Calculated properties

| Crystal | Symmetry | Method | Result |
|---|---|---|---|
| MnCrNbO6 | P4_2nm, No. 102 | r²SCAN+U | ab-plane hole mass 4.3 m_0 |
| Ba2BiGaO6 | R-3m, No. 166 | r2SCAN | ab-plane hole mass 2.2 m_0; hole effective mass along the c axis 5.1 m_0 |
| Sr3Cr2O8 | P-1, No. 2 | r²SCAN+U | effective mass of holes in a direction inclined at 16° to [10−1] 4.0 m_0; effective mass of holes in a direction inclined at 27° to [101] 4.7 m_0; hole effective mass at 2° from the b axis 21 m_0 |
| sodium trihydrogen selenite | P2_1/c, No. 14 | r2SCAN | valence-band hole effective mass at an angle of 28° to the reciprocal axis a* 3.2 m_0; effective mass of holes in a direction inclined at 10° to [10−1] 9.3 m_0; hole effective mass along the b axis 10 m_0 |
| K2PuTiTe4 | P2/m, No. 10 | r²SCAN+rVV10 | a-axis hole mass mh,a 0.17 m_0; hole effective mass along the b axis 0.38 m_0; hole effective mass mh* normal to the (001) plane 2.8 m_0 |
| In2VBr6 | R3 | r²SCAN+U+rVV10 | ab-plane hole mass 7.1 m_0; hole effective mass along the c axis 16 m_0 |
| potassium tetrafluoroferrate(III) | Pnma, No. 62 | r²SCAN+U | hole effective mass along the c axis 3.4 m_0; a-axis hole mass mh,a 6.3 m_0; hole effective mass along the b axis 9.7 m_0 |
| Mn3O4F2 | P-1 | r²SCAN+U | effective mass of holes in a direction inclined at 3° to [1−10] 1.7 m_0; effective mass of holes in a direction inclined at 3° to [11−1] 6.1 m_0; effective mass of holes in a direction inclined at 12° to [111] 46 m_0 |